Simulation summary

compound & system & theory & remark & result \\
\hline
rutile-phase TiO$_{2}$ containing 2 Al in place of Ti and 1 vacant O site per 8 formula units & most stable ordering identified (Cm), optimized at zero stress & r2SCAN+rVV10 & not checked against measurements; a lower form of the rutile cell exists & average distance from Al to its bonded neighbors 1.873 Å; length of the shortest bond to any aluminum atom 1.781 Å; Al effective coordination number 5.4; largest Al displacement magnitude u$_{max}$ from ideal positions 0.29 Å; average distance from Ti to its bonded neighbors 1.927 Å; length of the shortest bond to any titanium atom 1.750 Å \\
a-InGaZnO (In:Ga:Zn = 2:2:1) & O atom (bonded to 3 In and 1 Ga; 3.80 Å from the defect) at interstitial H (charge -1; as a hydroxyl; nearest metals Ga at 2.7 Å, Zn at 2.7 Å, In at 2.9 Å, In at 2.9 Å and In at 3.1 Å) & r²SCAN & not checked against measurements; a learned potential made the glass; metals trap two of the electrons, and in HSE06 such forms are almost never as stable as charge +1; without the cell's charged background, about 0.2 eV higher per unit of positive charge; with the core hole its sign may differ & O 1s binding energy shift in the initial-state approximation, relative to the O mean in the pristine film -0.58 eV; initial-state O 1s core-level binding energy shift relative to the same atom in the defect-free structure -0.20 eV \\
interstitial oxygen in amorphous indium gallium oxide (In:Ga = 1:5) & charge -1, with O bonded to Ga at 1.95 Å, Ga at 1.98 Å & r²SCAN & a learned potential made the glass & Bader charge q$_{Bader}$ of that O -0.83 e \\
the reaction WO2Cl2(g) + 2 SiCl4(g) + 7 H2(g) → WSi2(s) + 10 HCl(g) + 2 H2O(g) & - & ωB97M-V with measured sublimation enthalpies and rev-vdW-DF2's formation energy of the solid & this method missed its lab check & Δ$_{r}$H(298 K) 4.91 eV \\
V_O–2H complex near the interface of a-HfO$_{2}$ on a-SiO$_{2}$ & within non-crystalline HfO$_{2}$, 0.3 Å from interface no. 1 & HISS & one site in one model; not checked against measurements & binding energy of 2 H relative to free atoms (positive = bound), in charge state +1 before and after 4.00 eV; binding energy of 2 H relative to free atoms (positive = bound), in charge state 0 before and after 5.22 eV; passivation energy gain relative to 2 free H atoms (positive = bound), for the Fermi level at E$_{C}$ in a-HfO$_{2}$ 7.63 eV \\
Ge-I & $\mathrm{Ti_{i}}$ defect, total magnetic moment 2 μB for q = +2 and 3 μB for q = +1 & r²SCAN & one charge would lose its carrier to a band; such barriers missed their lab check, and real ones can be far lower & electron capture barrier from Marcus theory (initial charge state +2) 0.91 eV; classical thermal barrier for hole capture from the 1D configuration-coordinate model, starting charge state +1 0.05 eV; hole capture barrier from Marcus theory (initial charge state +1) 0.05 eV \\
polar orthorhombic (Pca21) Hf$_{0.5}$Zr$_{0.5}$O$_{2}$ with V on 6.25% of the cation sites and N on 3.12% of the anion sites & zero stress, single Hf$_{15}$Zr$_{15}$V$_{2}$O$_{62}$N$_{2}$ SQS, single domain, axis 1 ∥ long axis, axis 3 ∥ P (fluorite reference) & r2SCAN+rVV10 & not checked against measurements & piezoelectric strain coefficient d$_{31}$ -6.5 pm/V; piezoelectric strain coefficient d$_{32}$ -2.6 pm/V; piezoelectric strain coefficient d$_{15}$ -6.0 pm/V; piezoelectric strain coefficient d$_{24}$ 7.5 pm/V \\
bulk InAs (F-43m) in which 1.56% of the arsenic sites are occupied by sulfur (impurity density 2.8×10²⁰ cm⁻³) & ordered doping with neutral centers, lattice parameters constrained to undoped r2SCAN+rVV10 values, excluding spin-orbit coupling & TASK on r2SCAN geometries & not checked against measurements & n/N$_{D}$ 1 \\
an O vacancy with added Cl near the interface of amorphous HfO2 on amorphous In2O3 & 0.0 Å into the amorphous HfO2 from interface 1 & r²SCAN & one site in one model; shallow levels aren't counted & most stable charge state over the full E$_{F}$ range of the a-In$_{2}$O$_{3}$ bandgap 1 e \\
addition reaction MoO$_{2}$Br$_{2}$ + BCl$_{3}$ → MoO(BCl$_{2}$O)Br$_{2}$Cl in the gas phase & - & CCSD(T)//ωB97X-D3(BJ) & not checked against measurements & 298 K reaction enthalpy -27.4 kJ mol⁻¹ \\
hydroxylated monoclinic HfO$_{2}$(001) slab carrying 7.6 bridging OH groups per square nanometer & band of the O-H stretch of OH bonded to two Hf (one mode per cell) at the reacting site after the step O-H* + HfCl4 → O-HfCl3* + HCl, 1.1 nm² per periodic cell & PBEsol & such values missed their lab check in r2SCAN+rVV10; the product may have lower forms & harmonic frequency 3726 cm⁻¹ \\
N on O's site in amorphous In-Zn oxide (In:Zn = 2:1) & at an O site originally bonded to In at 2.09 Å, In at 2.09 Å, In at 2.12 Å & HSE06 & a learned potential made the glass; not checked against measurements, and a related check on crystals missed; a single hole may be bound too weakly; one site in one model; includes a lasting rearrangement of the glass & (0/-) thermodynamic transition level below the conduction band edge 0.06 eV; (0/-) thermodynamic transition level above the valence band edge 1.78 eV \\
the aqueous reaction H2O + GeF(OH)3 → HF + Ge(OH)4 & undissociated molecules at 1 mol/L in pure water, no explicit solvent & PBE0-D3(BJ)/SMD//B3LYP-D4 & checked against only a few measurements; the continuum hydrates HF too weakly & Gibbs free energy of reaction at 25 °C 20.6 kJ mol⁻¹ \\
the reaction RuO(Cp)* → RuO* + (Cp)* on Ru(10-11) & - & r2SCAN+rVV10//rev-vdW-DF2 & this method puts whole depositions too far uphill & energy change of the surface reaction, each species adsorbed on its own -0.53 eV \\
non-crystalline InGaZnO$_{4}$ & H atom (neighbours Zn at 1.65 Å (which has 3 O), Zn at 1.71 Å (3 O); nearest O at 2.92 and 3.00 Å) at an O vacancy holding one H (charge +1; as H on metal; the missing O was bonded to 1 Ga and 3 Zn; nearest metals Zn at 1.8 Å, Zn at 1.9 Å, Zn at 2.6 Å, Ga at 3.0 Å and In at 3.4 Å) & r²SCAN & such values missed their lab check, which had only other elements; a learned potential made the glass; the sign means little, as η is near 1 & electric quadrupole coupling constant C_Q of the ²H nucleus 0.043 MHz; electric-field-gradient (EFG) asymmetry η 0.90 \\
(100) surface of Si$_{0.5}$Ge$_{0.5}$ whose dimers each carry OH on silicon and H on germanium, on alternate sides of the row & etch step (*Ge)2(*GeH)Si(OH) + HF(g) + HF(g) → (*Ge)2(*GeH)SiF + HF(g) + H2O(g) (HF replacing OH, with a second HF as the proton's relay), at the silicon atom that originally has one 1.66 Å Si-O bond and 2.39, 2.39 and 2.46 Å Si-Ge bonds, losing the 1.66 Å bond, 1.22 nm² per cell & RPBE//r2SCAN+rVV10 & not checked against measurements; one random arrangement of the alloy & coadsorption energy E$_{coads}$ of both reactant molecules (negative = bound) -0.71 eV; reaction energy from separated reactants to separated products -0.43 eV; adsorbed product complex energy with respect to the isolated reactants -0.59 eV; ΔE for desorbing both volatile reaction products 0.15 eV \\
amorphous Si3N4 with 4.3 NH2 and 4.3 NH per nm², carrying the product of Mo(C6H6)2 → Mo(C6H6)* + C6H6 & reaction Mo(C6H6)* + H2 → MoH(C6H6)* + H* (with that H on an atom that held the fragment, with further changes of bonds), in-plane cell area 1.16 nm² & ωB97M-V//r2SCAN+rVV10 & not checked against measurements; its edge-sharing tetrahedra may be unusually reactive; one patch of a glass that a learned potential made; other bonds change too; the precursor's own reaction is doubtful; the slab has a lower form & ΔE$_{rxn}$ (separated reactants → adsorbed products) 0.13 eV \\
dissociative ionization of gas-phase YF$_{2}$ by electron impact to give YF⁺ + F + 2e⁻ & - & r2SCAN-D4//ωB97X-D3(BJ) & not checked against measurements & 0 K thermochemical limit for the reaction 12.92 eV \\
amorphous Al$_{2}$O$_{3}$ surface with 7.2 fluorine atoms per square nanometer & band of the Al-F stretch of F bonded to Al (the higher in wavenumber of 2 such; one mode per cell), 1.1 nm² per periodic cell & r2SCAN+rVV10 & one small patch, and a learned potential made the glass & d$_{avg}$ of the bonds involved in the stretching mode 1.633 Å; interatomic force constant along the bond axis, from the Cartesian Hessian 29.8 eV/Å² \\
MoBr* on Mo(110) & - & rev-vdW-DF2 & some starts fell apart, so it may be short-lived & shortest Mo(adsorbate)–Mo(surface) bond length 2.40 Å; shortest Br–Mo bond length between adsorbate and surface 2.65 Å; molybdenum–bromine bond length in the adsorbate 2.66 Å \\
RP-phase Ca$_{3}$Hf$_{2}$O$_{7}$ & (001) film at -2% biaxial strain, space group Cmc21 & r2SCAN+rVV10 & not checked against measurements & Hf effective coordination number 6; largest Hf displacement magnitude u$_{max}$ from ideal positions 0.10 Å; largest O displacement magnitude u$_{max}$ from ideal positions 0.68 Å \\
Ta(NH)Br$_{2}$* + H* → Ta(NH)Br* + HBr* on the N-terminated ε-TaN(10$\bar{1}$1) surface & - & optB88-vdW//rev-vdW-DF2 & this method puts whole depositions too far uphill & energy change of the surface reaction, each species adsorbed on its own 2.61 eV \\
aqueous half-reaction [MoOF3(H2O)2] + H⁺ + e⁻ ⇌ [MoF3(OH)(H2O)2] & - & PBE0-D3(BJ)/SMD//B3LYP-D4 with no outer waters & the same calculation in ωB97M-V/SMD missed its lab check; the method's mean absolute error on like measurements is 0.38 V & standard redox potential (vs. SHE) -0.24 V \\
CCHCHCC adsorbed on Rh(211) & - & rev-vdW-DF2 & this method missed its lab check & energy of formation from CH$_{4}$(g) and H$_{2}$(g) 4.92 eV \\